Computed values

When a Zn atom (bonded to 4 O; 3.74 Å from the defect) at an O vacancy holding one H (charge +1; as H on metal; the missing O was bonded to 1 Ga and 3 Zn; nearest metals Zn at 1.7 Å, Zn at 1.8 Å, Zn at 2.6 Å, Ga at 3.2 Å and Ga at 3.2 Å) in gallium zinc oxide (amorphous, 1 Ga per 1 Zn) is calculated with r²SCAN (remark: not checked against measurements; a learned potential made the glass; includes a lasting rearrangement of the glass; without the cell's charged background, about 0.2 eV higher per unit of positive charge; with the core hole its sign may differ), the initial-state Zn 1s binding-energy shift (relative to its element's mean in the defect-free film) is 0.30 eV and the initial-state Zn 1s binding-energy shift (relative to the same atom without the defect) is 0.12 eV.
We ran r2SCAN+rVV10//rev-vdW-DF2 on *Si2Cl6 → *SiCl2SiCl3 + *Cl on C54-TiSi2(111) (Si-terminated) (remark: not checked against measurements) and found that its reaction energy (each species adsorbed separately) is -0.83 eV.